First-principles data

Crystal & Symmetry & Case & Functional & Remark & Resistivity times mean free path, ρλ (along c) [10⁻¹⁶ Ω m²] \\
\hline
LuCu2Si2 & I4/mmm & - & DFT-PBEsol & - & 16.37 \\
Ni3AuIn2 & P-3m1 & - & DFT-PBE & - & 11.24 \\
ZrSeTe & P3m1, no. 156 & lattice fixed to that of PtSeTe & PBE+D3(BJ) & - & 56.81 \\
Ti & P6/mmm, no. 191 & - & DFT-PBE & - & 17.15 \\
Ti2NbCN2 & P3m1, no. 156 & - & DFT-PBE & - & 8.955 \\
LaPd2As2 & I4/mmm & on the lattice of SrPd2As2 & DFT-PBE & - & 12.94 \\
D022 NbAl3 & I4/mmm, no. 139 & P = 3 GPa & DFT-PBE & doubtful & 64.65 \\
VZr2CN2 & P3m1, no. 156 & lattice fixed to that of HfZr2CN2 & DFT-PBE & - & 23.74 \\
TaTiMoP3 & P3m1, no. 156 & - & DFT-PBEsol & - & 21.77 \\
TiZr2N3 & P-3m1, no. 164 & - & DFT-PBEsol & - & 7.228 \\
Ni3AgInBi & P3m1, no. 156 & - & DFT-PBEsol & - & 19.12 \\
Nb2WCN2 & P3m1 & - & DFT-PBEsol & - & 91.76 \\